- silicon, substitutional copper, charge +1, spin 1, about C3v symmetry, nucleus: Si with 3 Si at 2.35 to 2.36 Å and 1 Cu at 2.42 Å, 2.42 Å from the atom with the most spin: r²SCAN on HSE06 geometries (remark: the ground state is unsure; rough, as it's sensitive to the k-mesh; the isotropic part lacks core polarization) ²⁹Si isotropic hyperfine coupling constant -6.79 MHz, axial component b of the ²⁹Si hyperfine tensor (A∥ = a + 2b) -1.77 MHz
- β-Si3N4 (space group P63/m), vacancy of N, charge -2, spin 1/2, on the N site with 3 Si at a mean 1.74 Å, about Cs symmetry, nucleus: Si with 3 N at 1.79 to 1.82 Å and 1 Si at 2.47 Å, 2.47 Å from the atom with the most spin, mean of 2 alike: DD-PBE0 on HSE06 geometries (remark: the isotropic part lacks core polarization) ²⁹Si isotropic hyperfine coupling constant -80.9 MHz, axial component b of the ²⁹Si hyperfine tensor (A∥ = a + 2b) -15.8 MHz
- 4H-silicon carbide, defect pair of a vacancy on the silicon sublattice and titanium on the silicon site, 4H polytype, charge -2, spin 1, on the hexagonal site of Si and the quasi-cubic site of Si, about Cs symmetry, nucleus: Si with 4 C at 1.83 to 1.91 Å, 1.83 Å from the atom with the most spin, mean of 2 alike, the 2nd highest in isotropic coupling's size of 3 such: HSE06 hybrid DFT (remark: the isotropic part lacks core polarization) ²⁹Si isotropic hyperfine coupling constant 12.9 MHz, axial component b of the ²⁹Si hyperfine tensor (A∥ = a + 2b) -0.43 MHz
- disilicon dinitride oxide (space group Cmc2_1, No. 36), zinc on the silicon site, charge 0, spin 1, about C1 symmetry, nucleus: Si with 1 O at 1.61 Å and 3 N at 1.71 to 1.73 Å, 1.73 Å from the atom with the most spin: r²SCAN on HSE06 geometries (remark: the isotropic part lacks core polarization) ²⁹Si isotropic hyperfine coupling constant 16.4 MHz, axial component b of the ²⁹Si hyperfine tensor (A∥ = a + 2b) 0.20 MHz
- alpha-quartz SiO2 (space group P3221), Ge on Si's site next to a vacancy of O, charge +1, spin 1/2, about C1 symmetry, nucleus: Si with 4 O at 1.61 to 1.62 Å, 3.11 Å from the atom with the most spin: r²SCAN on HSE06 geometries (remark: this charge is never the stable one; the isotropic part lacks core polarization) ²⁹Si isotropic hyperfine coupling constant -29.7 MHz, axial component b of the ²⁹Si hyperfine tensor (A∥ = a + 2b) -2.36 MHz
- α-Al2O3 (space group R-3c), Si on Al's site next to a vacancy of Al, charge 0, spin 1, about C1 symmetry, nucleus: Si with 6 O at 1.75 to 1.88 Å, part of the defect, 3.8 Å from the atom with the most spin: r²SCAN on HSE06 geometries (remark: the isotropic part lacks core polarization) ²⁹Si isotropic hyperfine coupling constant 0.69 MHz, axial component b of the ²⁹Si hyperfine tensor (A∥ = a + 2b) -0.17 MHz
- zinc-blende SiGe (space group F-43m), interstitial Cu, an ordered alloy, charge 0, spin 1/2, about Td symmetry, nucleus: Si with 4 Ge at 2.41 to 2.44 Å and 1 Cu at 2.45 Å, 2.45 Å from the atom with the most spin, mean of 4 alike: PBEsol on HSE06 geometries (remark: probably depends on the cell's size; the isotropic part lacks core polarization) ²⁹Si isotropic hyperfine coupling constant -29.3 MHz, axial component b of the ²⁹Si hyperfine tensor (A∥ = a + 2b) -0.14 MHz